Q: What does RPBE//rev-vdW-DF2 give for *Mo(CO)5 → *Mo(CO)4 + *CO on the Si-terminated (110) facet of Mo5Si3 (remark: this method puts whole depositions too far uphill; a ligand is bound by another atom than usual)?
A: The ΔrE for separately adsorbed species is -0.27 eV.

Task: estimate the PBE0-D3(BJ) on r2SCAN+rVV10 geometries result for the reaction Si-O + NH3 → Si-NH2 + H-O of one molecule with one Si-O bond in amorphous Zn2SiO4 (at one 1.63 Å bond picked as typical, with the attacked Si bonded to 4 O, and the leaving O to 1 Si and 2 Zn at angles of 124° and 129° to the bond) (remark: the same calculation in r2SCAN+rVV10 missed its lab check on reaction energies; a learned potential made the glass; other bonds change too; the search is unsure in glasses with a metal; the attacked bond doesn't fully break; counted from a lower form of the glass).
Answer: reaction energy relative to the gas-phase molecule and the pristine glass (negative = exothermic) 1.52 eV

Q: What does optB88-vdW//rev-vdW-DF2 give for the reaction Al(CH3)Cl2* → AlCl2* + CH3* on Al-terminated NiAl(100) (remark: this method puts whole depositions too far uphill)?
A: The ΔrE for separately adsorbed species is 0.15 eV.

Q: What does optB88-vdW//rev-vdW-DF2 give for Al(CH3)3_ads + CuI_ads → Al(CH3)3I_ads + Cu_ads on mixed Al/Cu-terminated η2-CuAl(001) (b < c < a) (remark: this method puts whole depositions too far uphill)?
A: The ΔrE for separately adsorbed species is 0.61 eV.

Task: estimate the rev-vdW-DF2 result for the cleavage reaction N2H4(a) → 2 NH2(a) on the CH2CHCHCH2-covered Mo(110) facet (1.8 CH2CHCHCH2 per square nanometre) (cell cross-section 1.12 nm^2) (remark: not checked against measurements; the layer has a lower arrangement that the search missed).
Answer: ΔrE for separately adsorbed species -3.07 eV

Task: estimate the r2SCAN+rVV10 result for the etch step Cl2(g) → Cl (on 1 O and 1 Ti) + Cl (on 1 Ti), with the surface's Ti-O parted (Cl2 breaking its Cl-Cl bond) on clean (001) surface of anatase TiO2 (1.28 nm^2 surface supercell) (remark: not checked against measurements; the surface is metastable, as it has a lower form).
Answer: reaction energy from the separated reactants to the product -1.28 eV

Task: estimate the r2SCAN+rVV10//rev-vdW-DF2 result for the reaction Co(acac)3* + H* → Co(acac)2* + Hacac* on Co/Si-terminated CoSi2(110) (Hacac: acetylacetone (enol), acac: acetylacetonate) (remark: this method puts whole depositions too far uphill).
Answer: ΔrE for separately adsorbed species -1.49 eV

Q: What does optB88-vdW//rev-vdW-DF2 give for the reaction CH3CN* → CH2CN* + H* on Al/Co-terminated CoAl(110) precovered with 14.3 Al per nm² (0.91 nm² cell) (remark: not checked against measurements)?
A: The ΔrE for separately adsorbed species is -0.41 eV.

Q: What does RPBE//rev-vdW-DF2 give for the dissociation of adsorbed Al(CH3)3 into adsorbed Al(CH3)2 and CH3 on the Al/Rh-terminated RhAl(110) surface bearing 3.0 PF3 per nm² (cell cross-section 1.01 nm^2) (remark: this method puts whole depositions too far uphill; a bond is so stretched that an adsorbate may be little more than its pieces; an adsorbed state may be short-lived)?
A: The ΔrE for separately adsorbed species is -0.69 eV.

Task: estimate the optB88-vdW//rev-vdW-DF2 result for the reaction SiH4* → SiH3* + H* on Co/Si-terminated CoSi(100) precovered with 4.3 PF3 per nm² (1.17 nm² cell) (remark: not checked against measurements).
Answer: ΔrE for separately adsorbed species 0.04 eV

Q: What does rev-vdW-DF2 give for HCOOH* → CHOH* + O* on EtCp-precovered Ir(111) (1.2 EtCp/nm²) (cell cross-section 1.61 nm^2) (remark: not checked against measurements)?
A: The ΔrE for separately adsorbed species is 0.19 eV.

Q: What does HSE06-D3(BJ)//r2SCAN+rVV10 give for the reaction O-H* + O-SiH2(NEt2)* → (O)2SiH2* + HNEt2 (later ligand exchange; following O-H* + SiH2(NEt2)2 → O-SiH2(NEt2)* + HNEt2; the grafted Si is bonded to one O of the surface) on hydroxylated monoclinic HfO2(001), with 7.6 bridging OH per nm² (1.06 nm² cell) (remark: not checked against measurements)?
A: The reaction energy to the separated products is 0.14 eV, the reaction energy to the adsorbed products, before desorption is -0.71 eV and the E_des of the gas-phase product is 0.84 eV.

Task: estimate the r2SCAN+rVV10 result for the reaction O-H* + O-Fe(C5H5)* → (O)2Fe* + CpH (later ligand exchange; following O-H* + FeCp2 → O-Fe(C5H5)* + CpH; the grafted Fe is bonded to one O and one OH of the surface) on OH-terminated amorphous SiO2 (4.1 OH/nm²) (periodic surface cell, 1.45 nm²) (remark: not checked against measurements; one patch of a glass that a learned potential made).
Answer: overall reaction energy to separated products, best site found 1.30 eV

Task: estimate the rev-vdW-DF2 result for the reaction cyclo[CH(O)CHCHCHCHCH]* → CHCHCHCHCHCHO* on Rh(100) (remark: not checked against measurements).
Answer: ΔrE for separately adsorbed species -0.31 eV

Q: What does r2SCAN+rVV10 give for the reaction Al-O + HF → Al-F + H-O of one molecule with one Al-O bond in a-MgAl2O4 (one representative bond, r = 1.73 Å, attacked atom Al (neighbors O ×4), leaving atom O (neighbors Al ×2, Mg ×2, angles to the bond 118°/127°/130°)) (remark: this method missed its lab check on reaction energies; a learned potential made the glass; other bonds change too; the search is unsure in glasses with a metal; the molecule falls apart with no barrier; the attacked bond doesn't fully break)?
A: The reaction energy relative to the gas-phase molecule and the pristine glass (negative = exothermic) is -0.59 eV.

Task: estimate the rev-vdW-DF2 result for the reaction Zr(CH3)2Cp2* → Zr(CH3)Cp2* + CH3* on Al-terminated D023-ZrAl3(110) (remark: this method puts whole depositions too far uphill).
Answer: ΔrE for separately adsorbed species -0.80 eV